film of rhombohedral NiS(11-20) on orthorhombic RuP2(010)
functional: r2SCAN+rVV10 with HSE06 band edges
remark: this method failed a lab check: a barrier's change between two metals on one substrate
n-type Schottky barrier: -0.07 eV
p-type Schottky barrier: 1.11 eV